1. a-HfO2 (6.7 OH/nm²), reaction O-H* + ZrCp(NMe2)3 → O-Zr(C5H5)(NMe2)2* + HNMe2 (ZrCp(NMe2)3 = (cyclopentadienyl)tris(dimethylamido)zirconium) at a full inhibitor layer of butanethiol (bound by BuSH + OH* → C4H9S* + H2O; 3.3 per nm²), surface cell area 1.19 nm²: ωB97M-V//r2SCAN+rVV10 (remark: not checked against measurements; a surface atom is drawn up, over an unknown barrier; one patch of a glass that a learned potential made) reaction energy (from the separated reactants to the adsorbed products) -0.37 eV, reaction energy (from the separated reactants to the separated products) 0.03 eV